compound  system  method  remark  In 3d chemical shift in binding energy, referenced to the average of all In sites in the defect-free film [eV]
low-density non-crystalline InGaZnO4 (mass density 4.75 g/cm³)  In atom (neighbours O at 2.05, 2.06, 2.08, 2.15 and 2.24 Å; nearest metal Ga at 2.78 Å), sample 5, generated by quenching, no defect introduced  r2SCAN ΔSCF  not checked against measurements; a learned potential made the glass  0.15